Computed values

1. Al1 N1, O–C defect pair (O_N–C_N), charge -1, spin 1/2, about Cs symmetry, nucleus: N with 4 Al at 1.86 to 1.91 Å, 1.9 Å from the atom with the most spin, mean of 2 alike: r²SCAN on HSE06 geometries (remark: this charge is never the stable one) e²Qq/h (¹⁴N) 0.28 MHz, Voronoi spin population of the atom 0.053 electrons
2. cubic Co [Fm-3m], C_i-H_i defect pair, pair at 4.31 Å in a cell of 108 lattice sites, no bridging host atoms, 6 Co in the first shell of C, 6 in that of H: r²SCAN change in relaxation volume upon pair formation 0.0 Å3, largest shift in position of any host atom 0.11 Å, QTAIM atomic charge q(C) -0.96 e, minimum C-Co distance 1.86 Å, QTAIM atomic charge q(H) -0.33 e, minimum H-Co distance 1.79 Å
3. amorphous In-Ga-Zn-O (In:Ga:Zn = 1:4:1), Ga atom (neighbours O at 1.86, 1.86, 1.88 and 1.90 Å; nearest metal Ga at 2.90 Å; 3.8 Å from the defect) at an O vacancy (charge +1; the missing O was bonded to 2 Ga and 1 Zn; nearest metals Ga at 1.7 Å, Zn at 1.7 Å, Ga at 2.9 Å, Ga at 3.1 Å and Ga at 3.3 Å): r²SCAN (remark: a learned potential made the glass; this form is never the stable one in HSE06) s contribution to the local spin moment in the PAW sphere 0.003 electrons, p-electron spin moment of the atom within its PAW sphere 0.001 electrons, l = 2 spin population in the atom's PAW augmentation sphere 0.001 electrons
4. amorphous Si3N4 with 4.3 NH2 and 4.3 NH per nm², reaction NH2* + H2S → SH* + NH3 (surface group's replacement), cell area 1.16 nm²: transition-state theory on HSE06-D3(BJ)//r²SCAN+rVV10 (remark: not checked against measurements; a higher saddle may lie on the way; its edge-sharing tetrahedra may be unusually reactive; one patch of a glass that a learned potential made) log10 of the gas-surface reaction rate per available site (s⁻¹) at a reactant partial pressure of 1 Torr and 100 °C -5.0, log10 of the gas-surface reaction rate per available site (s⁻¹) at a reactant partial pressure of 1 Torr and 200 °C -3.6, log10 of the gas-surface reaction rate per available site (s⁻¹) at a reactant partial pressure of 1 Torr and 300 °C -2.7, log10 of the gas-surface reaction rate per available site (s⁻¹) at a reactant partial pressure of 1 Torr and 400 °C -2.1, log10(k/s⁻¹) from the adsorbed state at 100 °C -2.5, log10(k/s⁻¹) from the adsorbed state at 200 °C 0.5